1. the gas-phase reaction tmeda → CH3N(CH3)CH2CH2 + N(CH3)2, tmeda: tetramethylethylenediamine: ωB97M(2)//PBE0-D3(BJ) (remark: not checked against measurements) enthalpy change for the reaction at 298 K 331.0 kJ mol⁻¹
2. gas-phase reaction BH3 + NH3 → BH2(NH2) + H2: ωB97M-V//PBE0-D3(BJ) (remark: not checked against measurements) ΔH(298 K) of reaction -139.0 kJ mol⁻¹, free energy change ΔG for the reaction at 298 K, 1 bar -132 kJ mol⁻¹, free energy change ΔG for the reaction at 500 K, 1 bar -128 kJ mol⁻¹, free energy change ΔG for the reaction at 700 K, 1 bar -125 kJ mol⁻¹
3. gas-phase reaction CH3N(CH3)CH2C(CH3)O → CH3C(CH2)O + N(CH3)2: PBE0-D3(BJ) (remark: not checked against measurements) enthalpy change for the reaction at 298 K 285.1 kJ mol⁻¹, reaction entropy at 298 K and 1 bar 197 J/(mol K)
4. metathesis reaction TaCl5 + SiH2I2 → TaCl4I + SiH2ClI in the gas phase: r2SCAN-D4//ωB97X-D3(BJ) (remark: not checked against measurements) molar reaction enthalpy ΔrH at T = 298 K 2.2 kJ mol⁻¹